transition-state theory on optB88-vdW//r²SCAN+rVV10 run on amorphous SiO₂ with 4.1 OH per 100 Å² of surface, reaction O-H* + HfCp(NMe2)3 → O-Hf(C5H5)(NMe2)2* + HNMe2 (HfCp(NMe2)3 = (cyclopentadienyl)tris(dimethylamido)hafnium), 1.45 nm² supercell, gas pressure 10 Pa (remark: r2SCAN+rVV10 missed its lab check on sticking probabilities; one patch of a glass that a learned potential made; the slab has a lower form) finished: log10 of the site-normalized net reaction rate in s⁻¹ at 150 °C, with competing channels neglected = 4.1, log10 of the site-normalized net reaction rate in s⁻¹ at 250 °C, with competing channels neglected = 4.1, log10 of the site-normalized net reaction rate in s⁻¹ at 350 °C, with competing channels neglected = 4.0, log10 of the site-normalized net reaction rate in s⁻¹ at 450 °C, with competing channels neglected = 4.0